(100)-oriented NiO4F2 surface [No. 29], O-terminated, with O and O beneath, from the bulk band edges by HSE06 => electron affinity 4.23 eV